DFT results

At the PBEsol level, a (110)-oriented Sc₂HfIn surface (P4/mmm, #123) (6.9 Å film) shows a D(E) averaged from about 0.2 eV below to about 0.2 eV above E_F of 1.270 states/eV per atom.
According to PBEsol, a (001)-oriented Cu₄MnTe₄ surface (I4̄2m, #121) (5.9 Å film) has a D(E) averaged from about 0.2 eV below to about 0.2 eV above E_F of 0.609 states/eV per atom, an electron spin polarization in an energy window around E_F of 41.37 % and a largest atomic spin magnetic moment of 3.568 μ_B.
According to HSE06, LaRuSi2 (P21/m) has a D(E) averaged from about 0.2 eV below to about 0.2 eV above E_F of 0.317 states/eV per atom.
According to PBEsol, WRu₂Zn (P4/mmm, #123) has a D(E) averaged from about 0.2 eV below to about 0.2 eV above E_F of 0.525 states/eV per atom, an average Fermi velocity of 3.991 10⁵ m/s, a VRH shear modulus G of 93.84 GPa, an isotropic Young's modulus in the Voigt–Reuss–Hill (VRH) scheme of 250.9 GPa, a C11 of 334.5 GPa and a C12 of 254.7 GPa.
According to r²SCAN, the (100) surface of PtZn3 (Pmmn) (8.7 Å film) has a D(E) averaged from about 0.2 eV below to about 0.2 eV above E_F of 0.316 states/eV per atom.
At the HSE06 level, Ir₂Cu₃ (R3̄m, #166) shows a D(E) averaged from about 0.2 eV below to about 0.2 eV above E_F of 0.447 states/eV per atom.
According to r²SCAN, a (0001) film of NiSe (about 8 Å thick) has a D(E) averaged from about 0.2 eV below to about 0.2 eV above E_F of 0.776 states/eV per atom.
According to PBEsol, a slab cut parallel to the (110) plane of TiNb (about 10 Å thick, with Ga for the outermost Nb) has a D(E) averaged from about 0.2 eV below to about 0.2 eV above E_F of 1.200 states/eV per atom.